First-principles data

According to r2SCAN+rVV10, the reaction [C6H12BO2]* + HfCl4 → Cl* + [C6H12BO2]HfCl3* at a full inhibitor layer of pinacolborane (bound by HBpin → BC6H12O2* + ½ H2; 2.7 per nm²) on bare W(110) slab (1.48 nm² supercell) has a Bader charge of the reacting W atom at the transition state of 0.02 e, a Bader charge of the reacting B atom at the transition state of 1.02 e, a Bader charge of the reacting Hf atom at the transition state of 2.03 e and a Bader charge of the reacting Cl atom at the transition state of -0.68 e.

At the transition-state theory on HSE06-D3(BJ)//r2SCAN+rVV10 level, the reaction O-H* + SiPh(OMe)3 → O-SiPh(OMe)2* + MeOH (SiPh(OMe)3 = trimethoxy(phenyl)silane) on amorphous Al2O3 with 7.2 OH/nm² (in-plane cell area 2.22 nm², pressure of the gas 10 Pa) (remark: r2SCAN+rVV10 missed its lab check on sticking probabilities; a higher saddle may lie on the way; an unconfirmed saddle; from a constrained structure, not a true saddle; one patch of a glass that a learned potential made; the saddle may be that of another motion; the slab has a lower form) shows a Arrhenius activation energy of the reaction from the adsorbed state (250 °C) of 1.15 eV, a log10 of the rate constant of the reaction from the adsorbed state in s⁻¹ (250 °C) of 0.8, a log10 of the reverse rate constant in s⁻¹ (250 °C) of -0.6 and a log10 of the reaction probability per collision (250 °C) of -4.9.

At the optB88-vdW//r2SCAN+rVV10 level, the reaction O-H* + HfCl4 → O-HfCl3* + HCl at a full inhibitor layer of (dimethylamino)trimethylsilane (bound by SiMe3(NMe2) + H* → SiC3H9* + C2H7N; 2.5 per nm²) on SiO2(101) (α-cristobalite, 4.9 single SiOH/nm²) (1.63 nm² supercell) (remark: not checked against measurements; from a constrained structure, not a true saddle; the true top may be higher) shows a transition-state energy (relative to the separated reactants) of 0.34 eV and a shift of the transition-state energy by the inhibitor (inhibited less uninhibited surface, each at its best site) of 1.14 eV.

At the transition-state theory on rev-vdW-DF2//r2SCAN+rVV10 level, the reaction [C6H6O3P]* + HfCl4 → Cl* + [C6H6O3P]HfCl3* at a full inhibitor layer of phenylphosphonic acid (bound by PhPO3H2 + OH* → PC6H5O3* + H* + H2O; 3.3 per nm²) on amorphous HfO2 with 6.7 OH/nm² (in-plane cell area 1.19 nm², pressure of the gas 10 Pa) (remark: not checked against measurements; from a constrained structure, not a true saddle; in the adsorbed product the ligand only bridges to the surface; one patch of a glass that a learned potential made; the product can fall back, so it assumes a further step that takes 1 s; the top may be a constrained point on the way into the layer; the top of the way in, as none of the reaction's own was located; with estimated vibrations) shows a log10 of the net rate per site in s⁻¹, ignoring competing reactions (150 °C) of -1.5, a log10 of the net rate per site in s⁻¹, ignoring competing reactions (250 °C) of -4.1 and a log10 of the net rate per site in s⁻¹, ignoring competing reactions (350 °C) of -5.8.

According to transition-state theory on r2SCAN+rVV10, the reaction Ir(acac)3 → IrC5H7O2* + C5H7O2* + C5H7O2* (in which further bonds part too; Ir(acac)3 = tris(acetylacetonato)iridium) on clean TiN(100) (in-plane cell area 1.78 nm², pressure of the gas 10 Pa) (remark: this method missed its lab check on sticking probabilities; a structure isn't fully relaxed; other bonds change too) has a log10 of the reverse rate constant in s⁻¹ (250 °C) of -9.6.

At the transition-state theory on r2SCAN+rVV10 level, the reaction [C6H6N]* + CoCp(CO)2 → C5H5* + [C6H6N]Co(CO)2 (CoCp(CO)2 = dicarbonyl(cyclopentadienyl)cobalt) at a full inhibitor layer of aniline (bound by aniline → C6H6N* + ½ H2; 5.4 per nm²), less one molecule per cell, on bare Cu(111) slab (in-plane cell area 1.48 nm², pressure of the gas 10 Pa) (remark: not checked against measurements; a higher saddle may lie on the way; a lower path may exist; an inhibitor lifts off the surface, over an unknown barrier; from a constrained structure, not a true saddle; with estimated vibrations) shows a Arrhenius activation energy of the reaction from the adsorbed state (250 °C) of 2.38 eV, a log10 of the prefactor of the reaction from the adsorbed state in s⁻¹ (250 °C) of 12.6, a log10 of the rate constant of the reaction from the adsorbed state in s⁻¹ (250 °C) of -10.4 and a log10 of the reaction probability per collision (250 °C) of -24.3.

According to rev-vdW-DF2//r2SCAN+rVV10, the reaction Ru(acac)3 → C15H20O6Ru* + H* (by C-H scission; Ru(acac)3 = tris(acetylacetonato)ruthenium) on bare Ru(0001) slab (1.57 nm² supercell) (remark: r2SCAN+rVV10 missed its lab check on barriers) has a transition-state energy (relative to the separated reactants) of -2.89 eV.

At the transition-state theory on rev-vdW-DF2//r2SCAN+rVV10 level, bis(ethylcyclopentadienyl)ruthenium adsorbed on a full inhibitor layer of acetic acid (bound by AcOH + OH* → C2H3O2* + H2O; 4.1 per nm²) on amorphous MoO3 with 4.1 OH per nm² (a model of molybdenum's native oxide) (1.46 nm² cell, gas at 10 Pa) (remark: not checked against measurements; a structure isn't fully relaxed; its electronic state is in doubt; one patch of a glass that a learned potential made; the reference layer relaxed to a lower form; with estimated vibrations) shows a log10 of the equilibrium fractional coverage by the intact molecule, ignoring reactions (250 °C) of -9.2.